When cadmium substituting for titanium in TiPd2 in I4/mmm, tetragonal (1 in 9) is calculated with r²SCAN+D3(BJ)-ATM, the substitution energy is 1.24 eV.
We ran r2SCAN meta-GGA on silicon substituting for phosphorus (site 1 of 8) in Ga5Al3P8 in Pm, monoclinic (1 in 16) (remark: doubtful: the moment doesn't fit the electron count, so bands are partly filled on this k-mesh) and found that its calculated widest gap near the Fermi level is 1.262 eV and its calculated gap between filled and empty levels is 0.000 eV.
We ran DFT-LDA on ScNi9Ge2 in P4/mmm and found that its density of states within about 0.4 eV of the Fermi level is 0.808 states/eV per atom.
We ran MACE-MPA-0 (machine-learned potential) on TiFeP in P-62m, hexagonal and found that its volume is 12.1 Å³ per atom.
When cadmium substituting for gallium in CaAg2Ga2 in I4/mmm, tetragonal (1 in 18) is calculated with v2-sregTM, the density of states within about 0.4 eV of the Fermi level is 0.490 states/eV per atom.
We ran optB88-vdW on germanium substituting for aluminum (next to 8 Ni) in Ni3CuAl4 in Pmmm, orthorhombic (1 in 16) (remark: doubtful: it includes the strain energy of another functional's geometry) and found that its substitution energy is 1.32 eV.
We ran DFT (PBEsol) on a neutral Sn vacancy (site 2 of 2) in CdSnSe2 in P-1 (24-atom cell, from the pure elements) and found that its defect formation energy is 0.74 eV.
We ran DFT (PBEsol) on Mn substituting for W (next to 6 Mo and 2 W) in W2Mo in C2/m (1 in 16) and found that its substitution energy is 0.60 eV.